[r2SCAN+rVV10] BaTl₃ in P6₃/mmc, no. 194: magnetic moment = 0.00 μB/atom
[PBEsol] BaAl₂Si₂ in I4/mmm, no. 139, wavelength: 532, thickness: 10: least plasma energy over polarisations = 4.23 eV, reflectance at 532 nm = 56 %, plasmonic quality −ε1/ε2 at 532 nm = 0.00, lightness L* = 79, redness a* = -1, yellowness b* = -3
[r²SCAN] indium oxyhydroxide in Pmn2₁, no. 31: electronic permittivity = 3.85, lowest optical vibration at Γ = 106 cm⁻¹, highest vibration at Γ, with the longitudinal shift = 2818 cm⁻¹, mean frequency of the polar vibrations = 295 cm⁻¹
[r2SCAN+rVV10] Na₂LiP in Cmcm, no. 63: volume = 20.8 Å³/atom
[PBEsol] alpha-praseodymium metaborate, temperature: 300: lattice thermal conductivity in its best direction at 300 K by the Boltzmann equation in PBEsol = 8.96 W/(m K), mean lattice thermal conductivity with one isotope of each element at 300 K by the Boltzmann equation in PBEsol = 5.26 W/(m K), share of the heat-carrying phonons' scattering that is by four-phonon collisions at 300 K by the Boltzmann equation in PBEsol = 13 %, free path beyond which half of the heat is carried at 300 K by the Boltzmann equation in PBEsol = 12.8 nm
[HSE06] BiSbIBr in C2/m, no. 12: calculated band gap = 1.15 eV
[r²SCAN] TlLaCd2Se4 in P-3m1: density = 5.96 g/cm³, energy above competing phases = 43 meV/atom, cohesive energy = 3.46 eV/atom
[r²SCAN] Na₂TlGe₃Cl₉ in P3c1, no. 158: electronic permittivity by r2SCAN = 3.37
[PBEsol, at 300 K with vibrations] Al₄CO₃S in Cmc2₁, no. 36: volume at 300 K with vibrations by PBEsol = 13.63 Å³ per atom
[PBE] PtInGa in F4̄3m, no. 216: volume = 20.5 Å³/atom
[r²SCAN] RbCu3Te3 in P63/m (remark: the magnetic order is undecided): largest atomic moment = 0.14 μB, magnetisation = 0.06 T, size of the spin polarisation at Fermi level = 11 %, lead of parallel spins over the best other order = 2 meV per magnetic atom
[PBEsol] La₃CuIn₅ in P6̄2m, no. 189: density = 7.50 g/cm³, states at Fermi level = 0.51 per eV per atom
[r²SCAN] CaPb₂Br₆ in Immm, no. 71 (remark: without LO-TO splitting): highest zone-center phonon = 138 cm-1
[r2SCAN+rVV10] Rb₆K₂O in I4/mmm, no. 139: density = 1.65 g/cm³, cohesive energy = 1.45 eV/atom
[r²SCAN] lanthanum diiodide in I4/mmm, no. 139: phonon-limited resistivity at 300 K along the best direction in r2SCAN = 44.84 μΩ cm, ratio of the highest to the lowest resistivity by direction in r2SCAN = 24.33, phonon-limited resistivity at 77 K by Ziman's formula in r2SCAN = 13.95 μΩ cm, rise of the phonon-limited resistivity with temperature at 300 K in r2SCAN = 0.34 % per K, Drude lifetime of the electrons at 300 K in r2SCAN = 13.4 fs, plasma energy in r2SCAN = 2.35 eV
[r²SCAN] ThB2P2O10 in Cc (remark: without LO-TO splitting): highest zone-center phonon = 1527 cm-1